Computed values

r2SCAN ΔSCF on r2SCAN+rVV10 geometries gives a B atom (in BCl2; bonded to 2 Cl, and to O of the surface) of reacted BCl3 (split into BCl2HO (with OH from the slab, with no bond to the surface) and Cl (on Ge)) on (OH + H)/Ge(100)-(2×1) (one pair per dimer, all OH on one side of the row) (adsorbed at a surface density of 0.78 × 10¹⁴ per cm²) (remark: its lab check passed, but had no case like this; other products may be lower; less sure, as electrons probably drifted into a level that the hole pulls down) a B 1s core-level binding energy (CLBE, from the surface's pre-adsorption vacuum level, aligned to one measured peak) of 197.47 eV. r2SCAN ΔSCF on r2SCAN+rVV10 geometries gives a B atom (in B2H6; bonded to 3 H, and to N of the surface) of reacted B2H6 (rearranged) on clean AlN(101̄0) slab (adsorbed at a surface density of 1.08 × 10¹⁴ per cm²) (remark: its lab check passed, but had no case like this; other products may be lower) a B 1s core-level binding energy (CLBE, from the surface's pre-adsorption vacuum level, aligned to one measured peak) of 194.89 eV.